{"compound": "gas-phase dissociative electron attachment e⁻ + GeMe(OH)2 → GeMe(OH) + OH⁻", "method": "CCSD(T)//ωB97X-D3(BJ)", "remark": "not checked against measurements", "thermochemical threshold energy at 0 K [eV]": 0.97}
{"compound": "HfCl4 adsorbed on Pt(111), with a quarter layer of O in fcc hollows (2×2)", "system": "coverage 0.94 per nm², intact", "method": "vdW-DF2", "remark": "a bond of the surface opens", "shortest bond from adsorbate Hf to surface O [Å]": 1.92}
{"compound": "amorphous InGaZnO4", "system": "Zn atom (neighbours O at 2.02 and 2.09 Å; H at 1.63 and 1.70 Å; nearest metal Ga at 3.08 Å; 1.54 Å from the defect) at an O vacancy holding two H (charge 0; as two H on metals; the missing O was bonded to 1 Ga and 2 Zn; nearest metals Zn at 1.5 Å, Zn at 2.7 Å, Zn at 2.8 Å, Zn at 3.5 Å and Ga at 3.5 Å)", "method": "DFT (r2SCAN)", "remark": "such values missed their lab check; a learned potential made the glass; the structure isn't a minimum in HSE06; includes a lasting rearrangement of the glass", "quadrupole coupling C_Q of ⁶⁷Zn [MHz]": 13.8, "field-gradient asymmetry η": 0.09}
{"compound": "aqueous cleavage of the Si-N bond of Si(OH)3-NHSiH3 (a cluster model of silicon nitride) by water (helped by acetic acid)", "system": "3 further explicit waters, etchant at 1 mol/L, associative path", "method": "ωB97M-V/C-PCM//B3LYP-D4", "remark": "this method missed its lab check; the change with temperature is unreliable; ωB97M-V's Si-N barriers are far below those from measured etch rates", "log10 of the Eyring rate per bond in s⁻¹ (80 °C, 1 mol/L of etchant)": 3.6}
{"compound": "Ge(100)-(2×1), with one Cl on each dimer atom", "system": "etch step H(g) → H (on its neighbour Ge), with the surface's Ge-Ge parted (the first reaction of H• near the Ge-Ge back bond of (*Ge)2GeCl2; once the site has reacted with 1 Cl2), 1.28 nm² cell", "method": "transition-state theory on RPBE//r²SCAN+rVV10", "remark": "r2SCAN+rVV10 missed its lab check on barriers; a lower path may exist; another bond may react more easily; includes the strain of a crowded layer; semilocal DFT tends to lower or remove radicals' barriers; the saddle may be that of another motion", "log10 of the rate of crossing the barrier in s⁻¹ (from the gas at 1 Torr, per free site, 25 °C)": 1.8, "log10 of the rate of crossing the barrier in s⁻¹ (from the gas at 1 Torr, per free site, 250 °C)": 3.3, "log10 of the rate of crossing the barrier in s⁻¹ (from the gas at 1 Torr, per free site, 600 °C)": 4.2}
{"compound": "SiHBr2 adsorbed on Mo(110)", "method": "rev-vdW-DF2", "remark": "some starts fell apart, so it may be short-lived", "net Bader charge on the adsorbate [e]": -0.57, "work function change on adsorption (one adsorbate per 1.12 nm²) [eV]": -0.19, "highest harmonic wavenumber of the adsorbate [cm-1]": 1399}
{"compound": "Ru₂Si", "space_group": "Pnma", "system": "0.2 at.% excess Si", "method": "r²SCAN + transition-state theory with r²SCAN vibrations", "remark": "this method missed its lab check on diffusion in compounds; a lower path may exist", "Arrhenius activation energy at 300 °C of the net-transport (not tracer) diffusivity of Si (along c) [eV]": 2.31, "log10 of the net-transport (not tracer) diffusivity of Si in cm²/s at 100 °C (along c)": -36.0, "log10 of the net-transport (not tracer) diffusivity of Si in cm²/s at 300 °C (along c)": -25.1, "log10 of the net-transport (not tracer) diffusivity of Si in cm²/s at 400 °C (along c)": -22.1, "prefactor of the net-transport (not tracer) diffusivity of Si (along c) [cm²/s]": 2e-05, "activation volume of the net-transport (not tracer) diffusivity of Si (along c) [atomic volumes]": 0.88}
{"compound": "a-In-Zn-O (cation ratio In:Zn = 1:2)", "system": "O atom (bonded to 3 In and 1 Zn; 2.56 Å from the defect) at interstitial H (charge -1; as H on metal; nearest metals Zn at 1.6 Å, In at 2.3 Å, In at 2.5 Å, Zn at 2.8 Å and In at 3.1 Å)", "method": "DFT (r2SCAN)", "remark": "not checked against measurements; a learned potential made the glass; the structure isn't a minimum in HSE06; usually not the lowest form at this charge; includes a lasting rearrangement of the glass; without the cell's charged background, about 0.2 eV higher per unit of positive charge; with the core hole its sign may differ", "initial-state O 1s binding-energy shift (relative to its element's mean in the defect-free film) [eV]": -0.09, "initial-state O 1s binding-energy shift (relative to the same atom without the defect) [eV]": 0.10}
{"compound": "gas-phase ion-pair formation e⁻ + Mg(allyl)2 → Mg(allyl)⁺ + allyl⁻ + e⁻", "method": "r²SCAN-D4//ωB97X-D3(BJ)", "remark": "not checked against measurements", "thermochemical threshold energy at 0 K [eV]": 8.45}
{"compound": "•Ga≡N3 defect near the interface of SiO₂ on polar-face GaN", "system": "0.7 Å into the GaN from interface 1, the Ga face, (0001), of GaN against SiO2, total charge 0, reaction: Ga-H + H2O → Ga-OH + H2", "method": "DFT (r2SCAN)", "remark": "one path at one site in one model; an end point may not be fully relaxed; more than one step, with one saddle converged; the path dips below its end; not checked against measurements", "reverse barrier [eV]": 0.48}
{"compound": "beta-trisilicon tetranitride", "space_group": "P6₃/m", "system": "titanium in an interstitial position (Tiᵢ), charge +1, spin 3/2, about S6 symmetry, nucleus: Si with 4 N at 1.71 to 1.76 Å, 2.82 Å from the atom with the most spin, mean of 6 alike", "method": "PBEsol on HSE06 geometries", "net spin on the atom (in its Voronoi cell) [electrons]": 0.033}
{"compound": "amorphous In-Ga-Zn-O (In:Ga:Zn = 3:2:1)", "system": "O atom (bonded to 3 In and 1 Ga at 1.88 to 2.27 Å), defect-free, quenched sample 1", "method": "LAK on r²SCAN geometries", "remark": "such values missed their lab check; a learned potential made the glass; the sign means little, as η is near 1", "quadrupole coupling C_Q of ¹⁷O [MHz]": -1.67}
{"compound": "amorphous In-Ga-Zn-O (In:Ga:Zn = 2:1:3)", "system": "O atom (bonded to 2 In and 1 Ga; 3.94 Å from the defect) at interstitial H (charge -1; as a hydroxyl; nearest metals Zn at 2.4 Å, Ga at 2.5 Å, In at 2.7 Å, In at 2.7 Å and In at 2.7 Å)", "method": "LAK on r²SCAN geometries", "remark": "such values missed their lab check; a learned potential made the glass; metals trap two of the electrons, and in HSE06 such forms are almost never as stable as charge +1; includes a lasting rearrangement of the glass", "quadrupole coupling C_Q of ¹⁷O [MHz]": 4.42}
{"compound": "[Ge(HO₂)(OH)₃(H₂O)](aq) + H₂O₂(aq) = [Ge(HO₂)₂(OH)₂(H₂O)](aq) + H₂O", "system": "ligand, in any protonation state: peroxide", "method": "LC-ωPBE-D3(BJ)/SMD//B3LYP-D4 with no outer waters", "remark": "not checked against measurements, and ωB97M-V/SMD's mean absolute error on binding constants is 8.1 log units", "log10 of the equilibrium constant at 25 °C": -3.5}
{"compound": "Al adatom on Al-terminated D023 Al3Zr(001)", "system": "ideal cut, lowest-energy termination", "method": "PBEsol + transition-state theory with r²SCAN vibrations", "remark": "the same calculation in r2SCAN missed its lab check on pure metals' adatoms; this ideal face wouldn't be stable in equilibrium", "log10 of the defect's own diffusion coefficient in cm²/s at 300 °C": -7.9, "log10 of the surface mass-transport diffusivity δD in cm³/s at 100 °C (stoichiometric crystal)": -21.8, "log10 of the surface mass-transport diffusivity δD in cm³/s at 300 °C (stoichiometric crystal)": -17.9, "log10 of the surface mass-transport diffusivity δD in cm³/s at 400 °C (stoichiometric crystal)": -16.8}
{"compound": "gas-phase reaction e + SiOBr₂ → SiOBr + Br⁺ + 2e", "method": "PBE0-D3(BJ)//ωB97X-D3(BJ)", "remark": "not checked against measurements", "thermochemical threshold energy at 0 K [eV]": 15.26}